formula; symmetry; system; functional; a-axis lattice thermal conductivity of a single 100 nm grain [W/(m·K)]; single-grain lattice thermal conductivity κ_l (b axis, 100 nm grain) [W/(m·K)]; c-axis κ_ph within one 100 nm crystallite [W/(m·K)]
2H-CuGaO2; P63/mmc; at 600 K; DFT (r2SCAN); 6.6; 6.6; 11
Ra2PbO4; I4/mmm, no. 139; temp. 300 K; DFT (r2SCAN); 2.1; 2.1; 1.6
Mg2SnGeP4; I-4, no. 82; temp. 600 K; DFT (r2SCAN); 4.3; 4.3; 4.5
ZnAuF6; P21/c; at 300 K; DFT (r2SCAN); 2.8; 3.2; 2.8
LaIn(AsO4)2; I-4, no. 82; temp. 600 K; DFT (r2SCAN); 1.4; 1.4; 0.96
Ca2ZnMoO6; P21/c, no. 14; temp. 300 K; DFT (r2SCAN); 2.7; 2.5; 2.9
GeVO4; I41md, no. 109; temp. 600 K; r²SCAN+U; 5.9; 5.9; 7.8
NiMn2O6; P-31m, no. 162; temp. 600 K; r²SCAN+U; 6.0; 6.0; 3.8
beta-CrPO4; -; temp. 300 K; r²SCAN+U; 22; 14; 17
KPd2F5; Pnma, no. 62; temp. 300 K; DFT (r2SCAN); 0.58; 1.2; 1.1
AgAlGeO4; I-4, no. 82; temp. 600 K; DFT (r2SCAN); 1.5; 1.5; 1.2
Sr-åkermanite (Sr2MgSi2O7); -; temp. 600 K; DFT (r2SCAN); 1.8; 1.8; 1.1
Rb2CaP2O6; R-3m; at 600 K; DFT (r2SCAN); 1.2; 1.2; 1.1
SrZnO2; R-3m; at 300 K; DFT (r2SCAN); 6.1; 6.1; 9.3
CaSnB2S6; R-3, no. 148; temp. 300 K; DFT (r2SCAN); 1.9; 1.9; 1.4
AgBiO2; P21/m, no. 11; temp. 300 K; r²SCAN+rVV10; 0.87; 4.5; 2.9
K2GeF6; P-3m1; at 300 K; DFT (r2SCAN); 1.1; 1.1; 1.1
Sr2Sn3O8; P63mc, no. 186; temp. 600 K; DFT (r2SCAN); 2.4; 2.4; 1.6
AuSbTe; C2/c; at 600 K; r²SCAN+rVV10; 1.0; 0.51; 1.0
CrGeWO6; P42nm, no. 102; temp. 300 K; r²SCAN+U; 12; 12; 10
YAsS3; Ama2; at 300 K; r²SCAN+rVV10; 1.1; 1.1; 0.82
K3Ca2UO6; C2/m, no. 12; temp. 300 K; r²SCAN+U; 3.5; 3.2; 2.6
Cs3Er2Br9; R-3c; at 300 K; r²SCAN+rVV10; 0.27; 0.27; 0.34
AuScS2; R-3m; at 600 K; DFT (r2SCAN); 2.5; 2.5; 3.3
CuMg2GaS4; I-42m, no. 121; temp. 600 K; DFT (r2SCAN); 2.2; 2.2; 1.7
GeAsTe; Pnna, no. 52; temp. 300 K; r²SCAN+rVV10; 2.2; 1.9; 0.36
BN; P-6m2, no. 187; temp. 300 K; r²SCAN+rVV10; 160; 160; 3.7
tetragonal PbVO3; -; temp. 300 K; r²SCAN+U; 7.5; 7.5; 3.9
Sr2Co(BO3)2; C2/m; at 600 K; r²SCAN+U; 1.9; 2.0; 1.7
Sn2TeAt2; R-3m, no. 166; temp. 300 K; r²SCAN+rVV10; 1.0; 1.0; 0.37
NdOF; Pnma, no. 62; temp. 300 K; DFT (r2SCAN); 1.7; 2.2; 1.9
NbS2Br2; C2/m, no. 12; temp. 300 K; r²SCAN+rVV10; 3.7; 5.0; 0.95